{"formula": "monoclinic Cs₂MoO₂S₂", "sg": "C2/c, #15", "case": "-3.6% (001) biaxial strain, out-of-plane dimension fixed", "xc": "r²SCAN", "mean nearest-neighbour distance [Å]": 2.234, "shortest Cs–neighbor distance in the first coordination shell [Å]": 2.983, "longest Cs bond length in the first coordination shell [Å]": 3.031}
{"formula": "tetragonal ordered Cd₀.₂₅Zn₀.₇₅S", "sg": "P4̄m2, #115", "case": "at the lattice parameters of CdZn₃Se₄", "xc": "HSE", "mean nearest-neighbour distance [Å]": 2.497, "⟨d⟩ from the S site to its 4 NNs [Å]": 2.518}